Computed values

At the DFT-r2SCAN level, Ba3Sr2Ge3 [Cmcm, no. 63] shows a transport spin polarisation Pt (negative for minority spin) of 0.0 %, a lowest Drude plasma frequency in any crystal direction of 0.47 eV, a largest principal plasma frequency of 0.94 eV, a ρλ product of 225.2 10⁻¹⁶ Ω m², a best-axis resistivity scaling figure of merit ρ0 × λ of 130.4 10⁻¹⁶ Ω m² and a (ρλ)_max (worst axis) of 422.5 10⁻¹⁶ Ω m².

At the r2SCAN+rVV10 level, LaPt2B [P6_222, no. 180] shows a transport spin polarisation Pt (negative for minority spin) of 0.0 %, an rms group velocity of electrons at the Fermi energy of 4.33 10⁵ m/s, a lowest Drude plasma frequency in any crystal direction of 2.45 eV, a ρλ product of 28.6 10⁻¹⁶ Ω m², a best-axis resistivity scaling figure of merit ρ0 × λ of 20.8 10⁻¹⁶ Ω m² and a (ρλ)_max (worst axis) of 35.3 10⁻¹⁶ Ω m².

At the DFT-r2SCAN level, AuTh2ON [I-4m2, no. 119] shows a transport spin polarisation Pt (negative for minority spin) of 0.0 %.

At the DFT-r2SCAN level, ThIn [Pbcm] shows a transport spin polarisation Pt (negative for minority spin) of 0.0 %, a lowest Drude plasma frequency in any crystal direction of 2.03 eV, a largest principal plasma frequency of 3.09 eV, a ρλ product of 21.4 10⁻¹⁶ Ω m², a best-axis resistivity scaling figure of merit ρ0 × λ of 14.4 10⁻¹⁶ Ω m² and a (ρλ)_max (worst axis) of 30.3 10⁻¹⁶ Ω m².

According to DFT-r2SCAN, Ta2RePd2 [I4/mmm] has a transport spin polarisation Pt (negative for minority spin) of 0.0 %, a lowest Drude plasma frequency in any crystal direction of 2.96 eV, a largest principal plasma frequency of 4.51 eV, a ρλ product of 13.7 10⁻¹⁶ Ω m², a best-axis resistivity scaling figure of merit ρ0 × λ of 11.3 10⁻¹⁶ Ω m² and a (ρλ)_max (worst axis) of 23.7 10⁻¹⁶ Ω m².

At the DFT-r2SCAN level, CaSc3O4 [Pm-3m] shows a transport spin polarisation Pt (negative for minority spin) of 0.0 %, a lowest Drude plasma frequency in any crystal direction of 6.19 eV, a largest principal plasma frequency of 6.19 eV, a ρλ product of 9.2 10⁻¹⁶ Ω m², a best-axis resistivity scaling figure of merit ρ0 × λ of 9.2 10⁻¹⁶ Ω m² and a (ρλ)_max (worst axis) of 9.2 10⁻¹⁶ Ω m².

According to DFT-r2SCAN, LiCaPdGe [Pnma] has a transport spin polarisation Pt (negative for minority spin) of 0.0 %, a lowest Drude plasma frequency in any crystal direction of 1.41 eV, a largest principal plasma frequency of 4.96 eV, a ρλ product of 24.2 10⁻¹⁶ Ω m², a best-axis resistivity scaling figure of merit ρ0 × λ of 12.2 10⁻¹⁶ Ω m² and a (ρλ)_max (worst axis) of 87.8 10⁻¹⁶ Ω m².

According to DFT-r2SCAN, Y3Zn11 [Immm, no. 71] has a transport spin polarisation Pt (negative for minority spin) of 0.0 %, a lowest Drude plasma frequency in any crystal direction of 3.48 eV, a largest principal plasma frequency of 5.12 eV, a ρλ product of 16.3 10⁻¹⁶ Ω m², a best-axis resistivity scaling figure of merit ρ0 × λ of 11.7 10⁻¹⁶ Ω m² and a (ρλ)_max (worst axis) of 22.0 10⁻¹⁶ Ω m².